First-principles data

Al₁₂Ag₇Ca₂ in #174 / r²SCAN / hyperbolic bandwidth 0.00 eV / average interband contribution to Im(ε) in the 800–2500 nm range 63
Ga₂AgY₃ in #123 / r²SCAN / hyperbolic bandwidth 0.00 eV / average interband contribution to Im(ε) in the 800–2500 nm range 30
CuNiFe₂ in #99 / r²SCAN / hyperbolic bandwidth 0.00 eV / average interband contribution to Im(ε) in the 800–2500 nm range 32
TiTa2Mo6 in P-31m / r²SCAN / hyperbolic bandwidth 0.00 eV / average interband contribution to Im(ε) in the 800–2500 nm range 45